Calculated properties

WSSe, two-dimensional structure / LDA (remark: doubtful) / ionization potential 6.03 eV